Calculated properties

According to HSE06 hybrid DFT, the S<sub>As</sub>–V<sub>Ga</sub> pair in GaAs (charge -1, spin 1/2, about Cs symmetry, nucleus: As with 4 Ga at 2.45 to 2.47 Å, 4.17 Å from the atom with the most spin, mean of 2 alike) (remark: the isotropic part lacks core polarization; in a test radical the isotropic part was over 25% off the all-electron value) has a smallest-magnitude principal value of the ⁷⁵As hyperfine tensor of -2.35 MHz, an arsenic-75 hyperfine tensor eigenvalue with the middle absolute value of -2.59 MHz and a largest-magnitude principal value of the ⁷⁵As hyperfine tensor of 23.7 MHz.